DFT results

CsVP2O7 (P21/c) was studied in r2SCAN+U, where its electron mass (along c) equals 4.9 m_e and its electron mass (along b) equals 8.2 m_e.
Ba3ZrS5 (I4/mcm) was studied in r2SCAN+rVV10, where its electron mass (in the ab plane) equals 1.8 m_e and its electron mass (along c) equals 0.87 m_e.
C5H12N8O8 (I-4) was studied in r2SCAN+rVV10, where its electron mass (in the ab plane) equals 3.4 m_e and its electron mass (along c) equals 4.0 m_e.
Within r2SCAN+rVV10, C14H20CaO2 (Fdd2) is found to have an electron mass (along b) of 2.8 m_e, an electron mass (along a) of 3.8 m_e and an electron mass (along c) of 7.6 m_e.
Within r2SCAN+rVV10, Rb2TcBrCl5 (I4mm) is found to have an electron mass (in the ab plane) of 1.8 m_e.
Li4Sc3SbS8 (R-3m) was studied in DFT (r2SCAN), where its electron mass (in the ab plane) equals 0.74 m_e and its electron mass (along c) equals 1.1 m_e.
Within r2SCAN+rVV10, Y2PbAt2 (R-3m) is found to have an electron mass (in the ab plane) of 0.27 m_e.
Within r2SCAN+U, ZnCoO3 (P-1) is found to have an electron mass (at 14° from [1−10]) of 1.7 m_e, an electron mass (at 16° from the normal to the ac plane) of 5.1 m_e and an electron mass (at 11° from c) of 7.7 m_e.
C6H5N3O3 (P21/c) was studied in r2SCAN+rVV10, where its electron mass (at 19° from [10−1]) equals 7.0 m_e, its electron mass (at 2° from [101]) equals 16 m_e and its electron mass (along b) equals 24 m_e.
Within r2SCAN+rVV10, AuInSe2 (P42/m) is found to have an electron mass (in the ab plane) of 0.74 m_e and an electron mass (along c) of 0.69 m_e.
Rb2Y2ZrS6 (C2/m) was studied in r2SCAN+rVV10, where its electron mass (along b) equals 0.49 m_e, its electron mass (at 7° from the normal to the bc plane) equals 0.88 m_e and its electron mass (at 7° from c) equals 1.8 m_e.
Within DFT (r2SCAN), Sm3CuSiS7 (P63) is found to have an electron mass (in the ab plane) of 0.98 m_e and an electron mass (along c) of 0.64 m_e.
Sr2CrUO6 (P21/c) was studied in r2SCAN+U, where its electron mass (normal to the ab plane) equals 0.73 m_e, its electron mass (along a) equals 37 m_e and its electron mass (along b) equals 39 m_e.
RaTa2V2O11 (R-3m) was studied in DFT (r2SCAN), where its electron mass (in the ab plane) equals 0.92 m_e and its electron mass (along c) equals 2.6 m_e.
C4H8N12O6 (P21/c) was studied in r2SCAN+rVV10, where its electron mass (at 7° from [10−1]) equals 3.2 m_e, its electron mass (along b) equals 4.3 m_e and its electron mass (at 13° from [101]) equals 9.3 m_e.
perovskite cerium scandate was studied in r2SCAN+U, where its electron mass (along b) equals 22 m_e, its electron mass (along c) equals 25 m_e and its electron mass (along a) equals 44 m_e.
PbCeV2O8 (I-4m2) was studied in DFT (r2SCAN), where its electron mass (along c) equals 16 m_e.
Within r2SCAN+rVV10, MgZnPo2 (I-42d) is found to have an electron mass (in the ab plane) of 0.073 m_e and an electron mass (along c) of 0.071 m_e.
Within DFT (r2SCAN), Cs2KTl3F6 (C2/m) is found to have an electron mass (along b) of 0.40 m_e, an electron mass (at 6° from c) of 2.7 m_e and an electron mass (at 6° from the normal to the bc plane) of 5.8 m_e.
Ac4NiAl3O12 (I4/mmm) was studied in r2SCAN+U, where its electron mass (in the ab plane) equals 4.4 m_e.
Hg3AsO4 (P21/c) was studied in DFT (r2SCAN), where its electron mass (normal to the ab plane) equals 0.19 m_e, its electron mass (along b) equals 0.30 m_e and its electron mass (along a) equals 0.42 m_e.
Within r2SCAN+rVV10, Ba2Ca2P2S (I4/mmm) is found to have an electron mass (in the ab plane) of 0.26 m_e and an electron mass (along c) of 1.6 m_e.
Cs4SrH6 (R-3c) was studied in r2SCAN+rVV10, where its electron mass (in the ab plane) equals 2.8 m_e and its electron mass (along c) equals 0.65 m_e.
Cs5Au4I (P4/mmm) was studied in DFT (r2SCAN), where its electron mass (in the ab plane) equals 0.27 m_e and its electron mass (along c) equals 3.9 m_e.
Within r2SCAN+rVV10, ScPoBr (Pmmn) is found to have an electron mass (along b) of 0.64 m_e, an electron mass (along a) of 1.0 m_e and an electron mass (along c) of 2.9 m_e.
RbAgNpSe3 (Cmcm) was studied in r2SCAN+rVV10, where its electron mass (along c) equals 2.5 m_e and its electron mass (along a) equals 2.7 m_e.
Rb2CoTe2 (Ibam) was studied in r2SCAN+rVV10, where its electron mass (along c) equals 3.4 m_e.
BaMg2Sn2O7 (I4/mmm) was studied in DFT (r2SCAN), where its electron mass (in the ab plane) equals 0.30 m_e and its electron mass (along c) equals 0.41 m_e.
Within r2SCAN+rVV10, CaAg2SnBr6 (R-3) is found to have an electron mass (in the ab plane) of 0.59 m_e and an electron mass (along c) of 2.5 m_e.
Rb2Ni3F8 (C2/m) was studied in r2SCAN+U, where its electron mass (along b) equals 14 m_e and its electron mass (along c) equals 15 m_e.
Ba2LaGaTe5 (Cmc21) was studied in r2SCAN+rVV10, where its electron mass (along a) equals 0.13 m_e, its electron mass (along c) equals 0.24 m_e and its electron mass (along b) equals 0.97 m_e.
Within r2SCAN+U, PbMn(SO4)2 (P43212) is found to have an electron mass (in the ab plane) of 3.1 m_e and an electron mass (along c) of 6.8 m_e.